DFT results

Crystal; Symmetry; Case; Method; Remark; Isotropic hyperfine parameter a for zirconium-91 [MHz]
tetragonal ZrSiO4; No. 141; P_{Si}, charge 0, spin 1/2, about Cs symmetry, nucleus: Zr with 8 O at 2.19 to 2.33 Å, with the most spin; r2SCAN on HSE06 geometries; "hardly checked against measurements for such a metal; this charge is never the stable one; much of the isotropic part may be the PAW potential's error; the isotropic part is numerically unsure by about 3 MHz; the orbital term is left out, and may be large; the isotropic part lacks core polarization; in a test radical the isotropic part was over 25% off the all-electron value"; 157